First-principles data

Crystal, Symmetry, System, Theory, Result
ordered ZnTe0.5Se0.5, R3m, "Se-on-Zn antisite defect (SeZn), on the 3a site, fractional coordinates 0, 0, 0", r2SCAN+rVV10 with HSE06 band edges, number of unpaired spins in charge state +2 0.00; number of unpaired spins in charge state +1 1; number of unpaired spins in charge state 0 0.00; number of unpaired spins in charge state -2 0.00
CuBS1.5Se0.5, I-42d, random alloy, r2SCAN, volume 14.7 Å^3/atom
BaTa2O6, P-31m, "Ta vacancy defect (VTa), at the allowed chemical potentials that minimize its formation energy", r2SCAN with HSE06 band edges, defect formation energy of the -5 charge state for EF at the valence band edge 20.73 eV
(001) PaCl5 surface, C2/c, Cl termination above Cl and PaCl, r2SCAN+rVV10, γ_surf 0.17 J/m^2